Calculated properties

At the HSE12s+SOC level, Li2GaBS4 (space group I-4, tetragonal) shows a computed band gap Eg of 4.0 eV.
According to r²SCAN, BeZn3S2Se2 (space group Cmm2) (-0.5% biaxial strain in the (001) plane) has a computed band gap Eg of 2.7 eV.
According to LDA, KNCO (space group R3m, rhombohedral) has a computed band gap Eg of 4.3 eV.
According to HSE06, Ir2CuNi (space group I-4m2, tetragonal) has a computed band gap Eg of 0.0 eV.